First-principles data

scalar-relativistic r²SCAN predicts that an isolated neutral H–Ni atom pair (lowest-energy state found, separate α and β spatial orbitals) has an expectation value of the total spin-squared operator S² at r = 1.2 Å of 0.77.
scalar-relativistic r²SCAN gives an isolated neutral P–Bi atom pair (lowest-energy state found, separate α and β spatial orbitals) an expectation value of the total spin-squared operator S² at r = 0.7 Å of 0.00, an expectation value of the total spin-squared operator S² at r = 0.8 Å of 0.00, an expectation value of the total spin-squared operator S² at r = 0.9 Å of 0.00, an expectation value of the total spin-squared operator S² at r = 1 Å of 0.00, an expectation value of the total spin-squared operator S² at r = 1.1 Å of 0.00 and an expectation value of the total spin-squared operator S² at r = 1.2 Å of 0.00.
scalar-relativistic r²SCAN predicts that an isolated neutral Mn–Ge atom pair (lowest-energy state found, separate α and β spatial orbitals) has an expectation value of the total spin-squared operator S² at r = 0.6 Å of 0.76, an expectation value of the total spin-squared operator S² at r = 0.7 Å of 0.75, an expectation value of the total spin-squared operator S² at r = 0.8 Å of 0.75, an expectation value of the total spin-squared operator S² at r = 0.9 Å of 0.75, an expectation value of the total spin-squared operator S² at r = 1 Å of 0.75 and an expectation value of the total spin-squared operator S² at r = 1.1 Å of 0.75.
scalar-relativistic r²SCAN predicts that an isolated neutral Li–Cl atom pair (lowest-energy state found, separate α and β spatial orbitals) has an expectation value of the total spin-squared operator S² at r = 0.6 Å of 0.00, an expectation value of the total spin-squared operator S² at r = 0.7 Å of 0.00, an expectation value of the total spin-squared operator S² at r = 0.8 Å of 0.00, an expectation value of the total spin-squared operator S² at r = 0.9 Å of 0.00, an expectation value of the total spin-squared operator S² at r = 1 Å of 0.00 and an expectation value of the total spin-squared operator S² at r = 1.1 Å of 0.00.
scalar-relativistic r²SCAN gives an isolated neutral Te–Ba atom pair (lowest-energy state found, separate α and β spatial orbitals) an expectation value of the total spin-squared operator S² at r = 0.8 Å of 6.01, an expectation value of the total spin-squared operator S² at r = 0.9 Å of 3.04, an expectation value of the total spin-squared operator S² at r = 1 Å of 2.00, an expectation value of the total spin-squared operator S² at r = 1.1 Å of 2.01, an expectation value of the total spin-squared operator S² at r = 1.2 Å of 2.01 and an expectation value of the total spin-squared operator S² at r = 1.3 Å of 2.01.
scalar-relativistic r²SCAN predicts that an isolated pair of neutral Cl atoms (lowest electronic state found, spin-unrestricted) has an expectation value of the total spin-squared operator S² at r = 0.45 Å of 0.00, an expectation value of the total spin-squared operator S² at r = 0.5 Å of 0.00, an expectation value of the total spin-squared operator S² at r = 0.6 Å of 0.00, an expectation value of the total spin-squared operator S² at r = 0.7 Å of 6.01, an expectation value of the total spin-squared operator S² at r = 0.8 Å of 6.01 and an expectation value of the total spin-squared operator S² at r = 0.9 Å of 0.00.
scalar-relativistic r²SCAN predicts that an isolated neutral Li–Tl atom pair (lowest-energy state found, separate α and β spatial orbitals) has an expectation value of the total spin-squared operator S² at r = 0.9 Å of 2.01, an expectation value of the total spin-squared operator S² at r = 1 Å of 2.01, an expectation value of the total spin-squared operator S² at r = 1.1 Å of 2.01, an expectation value of the total spin-squared operator S² at r = 1.2 Å of 2.01, an expectation value of the total spin-squared operator S² at r = 1.3 Å of 2.01 and an expectation value of the total spin-squared operator S² at r = 1.4 Å of 2.01.
scalar-relativistic r²SCAN gives an isolated neutral Ge–Br atom pair (lowest-energy state found, separate α and β spatial orbitals) an expectation value of the total spin-squared operator S² at r = 1.2 Å of 0.76, an expectation value of the total spin-squared operator S² at r = 1.3 Å of 0.76, an expectation value of the total spin-squared operator S² at r = 1.4 Å of 0.76, an expectation value of the total spin-squared operator S² at r = 1.5 Å of 0.76, an expectation value of the total spin-squared operator S² at r = 1.6 Å of 0.76 and an expectation value of the total spin-squared operator S² at r = 1.8 Å of 0.76.
scalar-relativistic r²SCAN predicts that an isolated neutral P–Zn atom pair (lowest-energy state found, separate α and β spatial orbitals) has an expectation value of the total spin-squared operator S² at r = 0.2 Å of 0.75, an expectation value of the total spin-squared operator S² at r = 0.25 Å of 0.75, an expectation value of the total spin-squared operator S² at r = 0.3 Å of 0.94, an expectation value of the total spin-squared operator S² at r = 0.35 Å of 0.76, an expectation value of the total spin-squared operator S² at r = 0.4 Å of 0.75 and an expectation value of the total spin-squared operator S² at r = 0.45 Å of 0.75.
scalar-relativistic r²SCAN predicts that an isolated neutral Cl–Sc atom pair (lowest-energy state found, separate α and β spatial orbitals) has an expectation value of the total spin-squared operator S² at r = 0.15 Å of 0.91, an expectation value of the total spin-squared operator S² at r = 0.2 Å of 0.25, an expectation value of the total spin-squared operator S² at r = 0.25 Å of 0.00, an expectation value of the total spin-squared operator S² at r = 0.3 Å of 2.00, an expectation value of the total spin-squared operator S² at r = 0.35 Å of 0.00 and an expectation value of the total spin-squared operator S² at r = 0.4 Å of 0.00.
scalar-relativistic r²SCAN gives an isolated pair of neutral Lu and W atoms (lowest electronic state found, spin-unrestricted) an expectation value of the total spin-squared operator S² at r = 0.9 Å of 0.75, an expectation value of the total spin-squared operator S² at r = 1 Å of 0.75, an expectation value of the total spin-squared operator S² at r = 1.1 Å of 0.75, an expectation value of the total spin-squared operator S² at r = 1.2 Å of 0.76, an expectation value of the total spin-squared operator S² at r = 1.3 Å of 0.76 and an expectation value of the total spin-squared operator S² at r = 1.4 Å of 0.76.
scalar-relativistic r²SCAN predicts that an isolated neutral N–Co atom pair (lowest-energy state found, separate α and β spatial orbitals) has an expectation value of the total spin-squared operator S² at r = 0.9 Å of 2.00, an expectation value of the total spin-squared operator S² at r = 1 Å of 2.00, an expectation value of the total spin-squared operator S² at r = 1.1 Å of 2.00, an expectation value of the total spin-squared operator S² at r = 1.2 Å of 2.00, an expectation value of the total spin-squared operator S² at r = 1.3 Å of 2.01 and an expectation value of the total spin-squared operator S² at r = 1.4 Å of 6.01.
scalar-relativistic r²SCAN predicts that an isolated pair of neutral Ar and Te atoms (lowest electronic state found, spin-unrestricted) has an expectation value of the total spin-squared operator S² at r = 2 Å of 0.00, an expectation value of the total spin-squared operator S² at r = 2.2 Å of 0.00, an expectation value of the total spin-squared operator S² at r = 2.4 Å of 0.00, an expectation value of the total spin-squared operator S² at r = 2.6 Å of 2.01, an expectation value of the total spin-squared operator S² at r = 2.8 Å of 2.01 and an expectation value of the total spin-squared operator S² at r = 3 Å of 2.01.
scalar-relativistic r²SCAN gives an isolated pair of neutral Be and Ta atoms (lowest electronic state found, spin-unrestricted) an expectation value of the total spin-squared operator S² at r = 1.6 Å of 0.78, an expectation value of the total spin-squared operator S² at r = 1.8 Å of 8.76, an expectation value of the total spin-squared operator S² at r = 2 Å of 8.76 and an expectation value of the total spin-squared operator S² at r = 2.2 Å of 8.76.
scalar-relativistic r²SCAN predicts that an isolated neutral Cr–Sr atom pair (lowest-energy state found, separate α and β spatial orbitals) has an expectation value of the total spin-squared operator S² at r = 0.25 Å of 0.00, an expectation value of the total spin-squared operator S² at r = 0.3 Å of 0.00, an expectation value of the total spin-squared operator S² at r = 0.35 Å of 6.00, an expectation value of the total spin-squared operator S² at r = 0.4 Å of 6.00, an expectation value of the total spin-squared operator S² at r = 0.45 Å of 6.01 and an expectation value of the total spin-squared operator S² at r = 0.5 Å of 0.00.
scalar-relativistic r²SCAN predicts that an isolated neutral Cl–K atom pair (lowest-energy state found, separate α and β spatial orbitals) has an expectation value of the total spin-squared operator S² at r = 1 Å of 2.00, an expectation value of the total spin-squared operator S² at r = 1.1 Å of 0.00, an expectation value of the total spin-squared operator S² at r = 1.2 Å of 0.00, an expectation value of the total spin-squared operator S² at r = 1.3 Å of 2.00, an expectation value of the total spin-squared operator S² at r = 1.4 Å of 2.00 and an expectation value of the total spin-squared operator S² at r = 1.5 Å of 0.00.
scalar-relativistic r²SCAN predicts that an isolated neutral Zr–Pd atom pair (lowest-energy state found, separate α and β spatial orbitals) has an expectation value of the total spin-squared operator S² at r = 0.7 Å of 2.35, an expectation value of the total spin-squared operator S² at r = 0.8 Å of 2.03, an expectation value of the total spin-squared operator S² at r = 0.9 Å of 2.03, an expectation value of the total spin-squared operator S² at r = 1 Å of 2.03, an expectation value of the total spin-squared operator S² at r = 1.1 Å of 2.02 and an expectation value of the total spin-squared operator S² at r = 1.2 Å of 2.06.
scalar-relativistic r²SCAN gives an isolated pair of neutral Rb and Ta atoms (lowest electronic state found, spin-unrestricted) an expectation value of the total spin-squared operator S² at r = 2.4 Å of 6.04, an expectation value of the total spin-squared operator S² at r = 2.6 Å of 6.04 and an expectation value of the total spin-squared operator S² at r = 2.8 Å of 6.05.
scalar-relativistic r²SCAN predicts that an isolated pair of neutral Pd and W atoms (lowest electronic state found, spin-unrestricted) has an expectation value of the total spin-squared operator S² at r = 0.9 Å of 6.10, an expectation value of the total spin-squared operator S² at r = 1 Å of 6.10, an expectation value of the total spin-squared operator S² at r = 1.1 Å of 6.11, an expectation value of the total spin-squared operator S² at r = 1.2 Å of 6.01, an expectation value of the total spin-squared operator S² at r = 1.3 Å of 6.01 and an expectation value of the total spin-squared operator S² at r = 1.4 Å of 2.01.
scalar-relativistic r²SCAN gives an isolated neutral H–C atom pair (lowest-energy state found, separate α and β spatial orbitals) an expectation value of the total spin-squared operator S² at r = 0.25 Å of 3.75, an expectation value of the total spin-squared operator S² at r = 0.3 Å of 3.75, an expectation value of the total spin-squared operator S² at r = 0.35 Å of 3.75, an expectation value of the total spin-squared operator S² at r = 0.4 Å of 3.75, an expectation value of the total spin-squared operator S² at r = 0.45 Å of 3.75 and an expectation value of the total spin-squared operator S² at r = 0.5 Å of 3.75.
scalar-relativistic r²SCAN predicts that an isolated pair of neutral Ne atoms (lowest electronic state found, spin-unrestricted) has an expectation value of the total spin-squared operator S² at r = 2.4 Å of 0.00 and an expectation value of the total spin-squared operator S² at r = 2.6 Å of 0.00.
scalar-relativistic r²SCAN gives an isolated neutral Li–Re atom pair (lowest-energy state found, separate α and β spatial orbitals) an expectation value of the total spin-squared operator S² at r = 1.5 Å of 2.54, an expectation value of the total spin-squared operator S² at r = 1.6 Å of 6.07, an expectation value of the total spin-squared operator S² at r = 1.8 Å of 6.07, an expectation value of the total spin-squared operator S² at r = 2 Å of 6.09 and an expectation value of the total spin-squared operator S² at r = 2.2 Å of 6.14.
scalar-relativistic r²SCAN gives an isolated neutral Mn–Hg atom pair (lowest-energy state found, separate α and β spatial orbitals) an expectation value of the total spin-squared operator S² at r = 0.7 Å of 3.76, an expectation value of the total spin-squared operator S² at r = 0.8 Å of 3.76, an expectation value of the total spin-squared operator S² at r = 0.9 Å of 3.76, an expectation value of the total spin-squared operator S² at r = 1 Å of 3.76, an expectation value of the total spin-squared operator S² at r = 1.1 Å of 3.76 and an expectation value of the total spin-squared operator S² at r = 1.2 Å of 3.76.
scalar-relativistic r²SCAN predicts that an isolated pair of neutral Ru and Pb atoms (lowest electronic state found, spin-unrestricted) has an expectation value of the total spin-squared operator S² at r = 0.9 Å of 0.00, an expectation value of the total spin-squared operator S² at r = 1 Å of 2.01, an expectation value of the total spin-squared operator S² at r = 1.1 Å of 2.01, an expectation value of the total spin-squared operator S² at r = 1.2 Å of 2.01, an expectation value of the total spin-squared operator S² at r = 1.3 Å of 0.00 and an expectation value of the total spin-squared operator S² at r = 1.4 Å of 0.00.
scalar-relativistic r²SCAN predicts that an isolated neutral S–Ge atom pair (lowest-energy state found, separate α and β spatial orbitals) has an expectation value of the total spin-squared operator S² at r = 1.1 Å of 0.00, an expectation value of the total spin-squared operator S² at r = 1.2 Å of 0.00, an expectation value of the total spin-squared operator S² at r = 1.3 Å of 0.00, an expectation value of the total spin-squared operator S² at r = 1.4 Å of 0.00, an expectation value of the total spin-squared operator S² at r = 1.5 Å of 0.00 and an expectation value of the total spin-squared operator S² at r = 1.6 Å of 0.00.
scalar-relativistic r²SCAN predicts that an isolated neutral Cu–Ru atom pair (lowest-energy state found, separate α and β spatial orbitals) has an expectation value of the total spin-squared operator S² at r = 1.3 Å of 0.76, an expectation value of the total spin-squared operator S² at r = 1.4 Å of 0.86, an expectation value of the total spin-squared operator S² at r = 1.5 Å of 1.28, an expectation value of the total spin-squared operator S² at r = 1.6 Å of 3.79, an expectation value of the total spin-squared operator S² at r = 1.8 Å of 3.79 and an expectation value of the total spin-squared operator S² at r = 2 Å of 3.80.
scalar-relativistic r²SCAN predicts that an isolated neutral Si–Si atom pair (lowest-energy state found, separate α and β spatial orbitals) has an expectation value of the total spin-squared operator S² at r = 0.4 Å of 2.01, an expectation value of the total spin-squared operator S² at r = 0.45 Å of 2.03, an expectation value of the total spin-squared operator S² at r = 0.5 Å of 0.40, an expectation value of the total spin-squared operator S² at r = 0.6 Å of 0.00, an expectation value of the total spin-squared operator S² at r = 0.7 Å of 0.00 and an expectation value of the total spin-squared operator S² at r = 0.8 Å of 0.00.
scalar-relativistic r²SCAN predicts that an isolated pair of neutral Li and S atoms (lowest electronic state found, spin-unrestricted) has an expectation value of the total spin-squared operator S² at r = 0.05 Å of 0.75, an expectation value of the total spin-squared operator S² at r = 0.07 Å of 0.75, an expectation value of the total spin-squared operator S² at r = 0.1 Å of 0.75, an expectation value of the total spin-squared operator S² at r = 0.125 Å of 0.75, an expectation value of the total spin-squared operator S² at r = 0.15 Å of 0.75 and an expectation value of the total spin-squared operator S² at r = 0.2 Å of 0.75.
scalar-relativistic r²SCAN predicts that an isolated neutral Fe–Br atom pair (lowest-energy state found, separate α and β spatial orbitals) has an expectation value of the total spin-squared operator S² at r = 1.2 Å of 3.76, an expectation value of the total spin-squared operator S² at r = 1.3 Å of 3.76, an expectation value of the total spin-squared operator S² at r = 1.4 Å of 3.76, an expectation value of the total spin-squared operator S² at r = 1.5 Å of 3.76, an expectation value of the total spin-squared operator S² at r = 1.6 Å of 3.76 and an expectation value of the total spin-squared operator S² at r = 1.8 Å of 3.78.
scalar-relativistic r²SCAN gives an isolated neutral K–Pt atom pair (lowest-energy state found, separate α and β spatial orbitals) an expectation value of the total spin-squared operator S² at r = 0.7 Å of 0.75, an expectation value of the total spin-squared operator S² at r = 0.8 Å of 0.75, an expectation value of the total spin-squared operator S² at r = 0.9 Å of 0.75, an expectation value of the total spin-squared operator S² at r = 1 Å of 0.75, an expectation value of the total spin-squared operator S² at r = 1.1 Å of 0.75 and an expectation value of the total spin-squared operator S² at r = 1.2 Å of 0.76.
scalar-relativistic r²SCAN gives an isolated neutral P–Cl atom pair (lowest-energy state found, separate α and β spatial orbitals) an expectation value of the total spin-squared operator S² at r = 0.15 Å of 0.00, an expectation value of the total spin-squared operator S² at r = 0.2 Å of 0.00, an expectation value of the total spin-squared operator S² at r = 0.25 Å of 0.00, an expectation value of the total spin-squared operator S² at r = 0.3 Å of 0.00, an expectation value of the total spin-squared operator S² at r = 0.35 Å of 0.00 and an expectation value of the total spin-squared operator S² at r = 0.4 Å of 1.00.
scalar-relativistic r²SCAN gives an isolated neutral C–Ni atom pair (lowest-energy state found, separate α and β spatial orbitals) an expectation value of the total spin-squared operator S² at r = 1.4 Å of 0.00.